First-principles data

cubic BaFeO$_3$ (space group Pm$\bar{3}$m), at 6 GPa
functional: PBEsol
remark: without LO-TO splitting
highest-frequency Γ mode without LO–TO splitting: 474 cm-1

CaSc2Se4 (space group I422)
functional: PET-OMAD-S (machine-learned potential)
remark: without LO-TO splitting
highest-frequency Γ mode without LO–TO splitting: 312 cm-1

RbIrS2 (space group R-3m)
functional: r2SCAN+D3(BJ)-ATM
remark: without LO-TO splitting
highest-frequency Γ mode without LO–TO splitting: 350 cm-1

Ta$_3$Hg (space group Pm$\bar{3}$n)
functional: SevenNet-0 (machine-learned potential)
remark: without LO-TO splitting
highest-frequency Γ mode without LO–TO splitting: 175 cm-1